{"compound": "Si-H/NH-terminated β-Si3N4(0001) (6.0 and 6.0 nm⁻², respectively)", "system": "reaction Si-H* + Ru(tmm)(CO)3 → Si-Ru(CO)3(tmm·H)* (Ru(tmm)(CO)3 = tricarbonyl(trimethylenemethane)ruthenium), 10 Pa gas pressure, 1.50 nm² cell", "method": "transition-state theory on rev-vdW-DF2//r2SCAN+rVV10", "remark": "this method missed its lab check on sticking probabilities; from a constrained structure, not a true saddle; the product can fall back, so it assumes a further step that takes 1 s; with estimated vibrations", "log10 of the net rate per site in s⁻¹ at 150 °C, ignoring competing reactions": -19.9, "log10 of the net rate per site in s⁻¹ at 250 °C, ignoring competing reactions": -18.8, "log10 of the net rate per site in s⁻¹ at 350 °C, ignoring competing reactions": -18.2, "log10 of the net rate per site in s⁻¹ at 450 °C, ignoring competing reactions": -17.7}
{"compound": "bare Cu(111) surface", "system": "reaction Ru(tmm)(CO)3 → Ru(CO)3* + tmm* (Ru(tmm)(CO)3 = tricarbonyl(trimethylenemethane)ruthenium) at a full inhibitor layer of butanoic acid (bound by nPrCOOH → C4H7O2* + ½ H2; 6.1 per nm²), less one molecule per cell,, 10 Pa gas pressure, 1.48 nm² cell", "method": "transition-state theory on rev-vdW-DF2//r2SCAN+rVV10", "remark": "not checked against measurements; an unconfirmed saddle; the inhibitors move aside, over an unknown barrier; the product can fall back, so it assumes a further step that takes 1 s; with estimated vibrations", "log10 of the net rate per site in s⁻¹ at 150 °C, ignoring competing reactions": -29.7, "log10 of the net rate per site in s⁻¹ at 250 °C, ignoring competing reactions": -26.6, "log10 of the net rate per site in s⁻¹ at 350 °C, ignoring competing reactions": -24.4}
{"compound": "bare (100) face of TiN", "system": "reaction [C6H13S]* + Mo(CO)6 → [C6H13S]Mo(CO)5* + CO at a full inhibitor layer of hexanethiol (bound by HexSH → C6H13S* + ½ H2; 5.6 per nm²), 10 Pa gas pressure, 1.78 nm² cell", "method": "transition-state theory on r2SCAN+rVV10", "remark": "not checked against measurements; from a constrained structure, not a true saddle; its electronic state is in doubt; the final products' energy is unknown; with estimated vibrations", "log10 of the net rate per site in s⁻¹ at 150 °C, ignoring competing reactions": -68.3, "log10 of the net rate per site in s⁻¹ at 250 °C, ignoring competing reactions": -55.6, "log10 of the net rate per site in s⁻¹ at 350 °C, ignoring competing reactions": -47.0}
{"compound": "amorphous Al2O3 with 7.2 OH/nm²", "system": "reaction O-H* + InMe3 → O-InMe2* + CH4 (InMe3 = trimethylindium) at a full inhibitor layer of aniline (bound by aniline + OH* → C6H6N* + H2O; 4.5 per nm²), less one molecule per cell,, 10 Pa gas pressure, 1.11 nm² cell", "method": "transition-state theory on optB88-vdW//r2SCAN+rVV10", "remark": "not checked against measurements; one patch of a glass that a learned potential made; the slab has a lower form; with estimated vibrations", "log10 of the net rate per site in s⁻¹ at 150 °C, ignoring competing reactions": -5.5, "log10 of the net rate per site in s⁻¹ at 250 °C, ignoring competing reactions": -5.1, "log10 of the net rate per site in s⁻¹ at 350 °C, ignoring competing reactions": -4.8}